At the DFT (LDA) level, MoWTe4 in P-6m2, hexagonal shows an energy of formation of -0.2 eV/atom. At the DFT-PBEsol level, LiLu4AlSe8 in F-43m (+1.2% biaxial strain in the (110) plane) shows a volume of 26 Å³/atom. According to PBE+D3(BJ), Al4TeSe2S in P3m1 (-0.75% biaxial strain in the (0001) plane) has a lattice constant a of 3.742 Å, a lattice constant c of 16.37 Å, a density of 3.558 g/cm³, a mean distance to the nearest neighbour of 2.465 Å, a shortest distance from Te to its first shell of neighbours of 2.598 Å and a longest distance from Te to its first shell of neighbours of 2.598 Å. According to rev-vdW-DF2, W4S7Se in P3m1, trigonal has a hole mass (harmonic mean over directions) of 0.901 m_e.